crystal  symmetry  functional  result
YBiS3  P21/m  r2SCAN+rVV10  Bi–S nearest-neighbor distance 2.61 angstrom; Y–S nearest-neighbor distance 2.70 angstrom
Au$_{2}$SnTe$_{3}$  C2/m  r2SCAN+rVV10  total DOS at the Fermi energy calculated with SOC 0.44 per eV per atom